Formula & System & Theory & Remark & Quadrupole coupling C_Q of ¹⁷O [MHz] \\
\hline
amorphous InGaZnO$_4$ cooled from the melt at 3 K/ps & O atom (bonded to 1 In, 1 Ga and 1 Zn; 2.62 Å from the defect) at an O vacancy (charge +2; the missing O was bonded to 3 In; nearest metals In at 2.3 Å, In at 2.6 Å, In at 2.7 Å, Ga at 2.8 Å and Ga at 3.1 Å) & HSE06 on r2SCAN geometries & such values missed their lab check; a learned potential made the glass & 4.81 \\